Simulation summary

amorphous Ge5Te45S50 / r2SCAN+rVV10 (remark: a learned potential made the glass; this method failed its lab check; its conductivities tend to be low) / Allen-Feldman thermal conductivity at 300 K: 0.145 W/(m K) / thermal diffusivity at 300 K: 0.115 mm²/s
amorphous 21.2Nb2O5·8.5SiO2·70.3TeO2 / r2SCAN+rVV10 (remark: a learned potential made the glass; this method failed its lab check; its conductivities tend to be low) / Allen-Feldman thermal conductivity at 300 K: 0.579 W/(m K) / thermal diffusivity at 300 K: 0.279 mm²/s
amorphous Ti69Nb20Si6La5 oxide / r2SCAN+rVV10 (remark: a learned potential made the glass; this method failed its lab check; its conductivities tend to be low) / Allen-Feldman thermal conductivity at 300 K: 1.00 W/(m K) / thermal diffusivity at 300 K: 0.413 mm²/s
amorphous Ge18As40Se42 / r2SCAN+rVV10 (remark: a learned potential made the glass; this method failed its lab check; its conductivities tend to be low) / Allen-Feldman thermal conductivity at 300 K: 0.158 W/(m K) / thermal diffusivity at 300 K: 0.114 mm²/s
amorphous Ti65Hf25Y10 oxide / r2SCAN+rVV10 (remark: a learned potential made the glass; this method failed its lab check; its conductivities tend to be low) / Allen-Feldman thermal conductivity at 300 K: 0.984 W/(m K) / thermal diffusivity at 300 K: 0.378 mm²/s
amorphous Hf0.58Sc0.23Si0.14Al0.05O0.744N0.744 / r2SCAN+rVV10 (remark: a learned potential made the glass; this method failed its lab check; its conductivities tend to be low) / Allen-Feldman thermal conductivity at 300 K: 0.764 W/(m K) / thermal diffusivity at 300 K: 0.317 mm²/s
amorphous 57.6In2O3·30.5MgO·11.9Al2O3 / r2SCAN+rVV10 (remark: a learned potential made the glass; this method failed its lab check; its conductivities tend to be low) / Allen-Feldman thermal conductivity at 300 K: 0.787 W/(m K) / thermal diffusivity at 300 K: 0.316 mm²/s
amorphous Si28C61N5H6 (ρ = 2.060 g/cm³) / r2SCAN+rVV10 (remark: a learned potential made the glass; this method failed its lab check; its conductivities tend to be low) / Allen-Feldman thermal conductivity at 300 K: 0.871 W/(m K) / thermal diffusivity at 300 K: 0.527 mm²/s
amorphous 58ZrO2·42HfO2 / r2SCAN+rVV10 (remark: a learned potential made the glass; this method failed its lab check; its conductivities tend to be low) / Allen-Feldman thermal conductivity at 300 K: 0.939 W/(m K) / thermal diffusivity at 300 K: 0.368 mm²/s
amorphous 77SiO2·23ZnO / r2SCAN+rVV10 (remark: a learned potential made the glass; the cells have voids; this method failed its lab check; its conductivities tend to be low) / Allen-Feldman thermal conductivity at 300 K: 0.800 W/(m K) / thermal diffusivity at 300 K: 0.455 mm²/s
amorphous 71.1SnO2·25.8ZnO·3.1Ga2O3 / r2SCAN+rVV10 (remark: a learned potential made the glass; this method failed its lab check; its conductivities tend to be low) / Allen-Feldman thermal conductivity at 300 K: 0.827 W/(m K) / thermal diffusivity at 300 K: 0.323 mm²/s
amorphous Hf31Al30Si21Y18 oxide / r2SCAN+rVV10 (remark: a learned potential made the glass; this method failed its lab check; its conductivities tend to be low) / Allen-Feldman thermal conductivity at 300 K: 0.792 W/(m K) / thermal diffusivity at 300 K: 0.344 mm²/s
amorphous 43.1Al2O3·19.5Y2O3·37.4HfO2 / r2SCAN+rVV10 (remark: a learned potential made the glass; this method failed its lab check; its conductivities tend to be low) / Allen-Feldman thermal conductivity at 300 K: 0.910 W/(m K) / thermal diffusivity at 300 K: 0.375 mm²/s
amorphous Ga8Ge26Te66 / r2SCAN+rVV10 (remark: a learned potential made the glass; this method failed its lab check; its conductivities tend to be low) / Allen-Feldman thermal conductivity at 300 K: 0.131 W/(m K) / thermal diffusivity at 300 K: 0.109 mm²/s
amorphous Ge26Sb17Se57 / r2SCAN+rVV10 (remark: a learned potential made the glass; this method failed its lab check; its conductivities tend to be low) / Allen-Feldman thermal conductivity at 300 K: 0.160 W/(m K) / thermal diffusivity at 300 K: 0.118 mm²/s
amorphous Ge21Te35S44 / r2SCAN+rVV10 (remark: a learned potential made the glass; the alloy has partly unmixed; this method failed its lab check; its conductivities tend to be low) / Allen-Feldman thermal conductivity at 300 K: 0.149 W/(m K) / thermal diffusivity at 300 K: 0.121 mm²/s
amorphous 76.5HfO2·23.5La2O3 / r2SCAN+rVV10 (remark: a learned potential made the glass; this method failed its lab check; its conductivities tend to be low) / Allen-Feldman thermal conductivity at 300 K: 0.781 W/(m K) / thermal diffusivity at 300 K: 0.335 mm²/s
amorphous 60.4TiO2·18.3Al2O3·21.3ZrO2 / r2SCAN+rVV10 (remark: a learned potential made the glass; this method failed its lab check; its conductivities tend to be low) / Allen-Feldman thermal conductivity at 300 K: 1.21 W/(m K) / thermal diffusivity at 300 K: 0.462 mm²/s
amorphous Zn67Ge28Al5 oxide / r2SCAN+rVV10 (remark: a learned potential made the glass; this method failed its lab check; its conductivities tend to be low) / Allen-Feldman thermal conductivity at 300 K: 0.727 W/(m K) / thermal diffusivity at 300 K: 0.286 mm²/s
amorphous Ta42Hf39Al19 oxide / r2SCAN+rVV10 (remark: a learned potential made the glass; this method failed its lab check; its conductivities tend to be low) / Allen-Feldman thermal conductivity at 300 K: 0.741 W/(m K) / thermal diffusivity at 300 K: 0.312 mm²/s
amorphous Ga13Ge7Sb50S30 / r2SCAN+rVV10 (remark: a learned potential made the glass; the alloy has partly unmixed; this method failed its lab check; its conductivities tend to be low) / Allen-Feldman thermal conductivity at 300 K: 0.175 W/(m K) / thermal diffusivity at 300 K: 0.125 mm²/s
amorphous C58H42 at 1.526 g/cm³ / r2SCAN+rVV10 (remark: a learned potential made the glass; this method failed its lab check; its conductivities tend to be low) / Allen-Feldman thermal conductivity at 300 K: 0.778 W/(m K) / thermal diffusivity at 300 K: 0.479 mm²/s
amorphous Sb12Te49Se39 / r2SCAN+rVV10 (remark: a learned potential made the glass; this method failed its lab check; its conductivities tend to be low) / Allen-Feldman thermal conductivity at 300 K: 0.143 W/(m K) / thermal diffusivity at 300 K: 0.118 mm²/s
amorphous Si89Al11 oxynitride with 39% N / r2SCAN+rVV10 (remark: a learned potential made the glass; this method failed its lab check; its conductivities tend to be low) / Allen-Feldman thermal conductivity at 300 K: 1.13 W/(m K) / thermal diffusivity at 300 K: 0.579 mm²/s